DFT results

Task: estimate the r2SCAN+rVV10 result for the band of the antisymmetric N-H stretch of hydrogen-bonded NH2 bonded to Ru and Si (one mode per cell) at the reacting site after the step Ru(chd)(CO)3 → Ru(chd)(CO)2* + CO (chd = 1,3-cyclohexadiene) on β-Si3N4(0001) with NH2 and NH coverages of 6.0 and 6.0 nm⁻² (1.5 nm² cell) (remark: not checked against measurements; the product may have lower forms).
Answer: IR intensity per cell with the field normal to the surface 0.6 km/mol

Q: What does rev-vdW-DF2 give for the reaction Al(acac)Cl* → Al(acac)* + Cl* on Al/Cu-terminated η2-CuAl(001) (axes b < c < a) (acac: acetylacetonate) (remark: this method missed its lab check)?
A: The forward barrier Ea,fwd, referenced to the adsorbed reactant is 0.63 eV.

Task: estimate the LAK on r2SCAN geometries result for an In atom (bonded to 5 O; 2.97 Å from the defect) at an O vacancy holding one H (charge -1; as H on metal; the missing O was bonded to 3 In; nearest metals In at 1.7 Å, In at 2.3 Å, In at 2.5 Å, In at 3.0 Å and In at 3.0 Å) in amorphous In-Zn-O with In:Zn = 2:1 (remark: such values missed their lab check, which had only other elements; a learned potential made the glass; the structure isn't a minimum in HSE06; it may ionize in a larger cell; metals trap two of the electrons, and in HSE06 such forms are almost never as stable as charge +1).
Answer: quadrupole coupling constant C_Q of ¹¹⁵In 126 MHz

Q: What does r2SCAN+rVV10//rev-vdW-DF2 give for the step from cyclo[C(CH3)(O)CHCCHCH]* and O* (initial state) to cyclo[C(CH3)(O)CHCCCH]* and OH* (final state) on the Rh(100) facet (remark: the same calculation in rev-vdW-DF2 missed its lab check)?
A: The activation energy relative to the separately adsorbed reactants is 1.26 eV.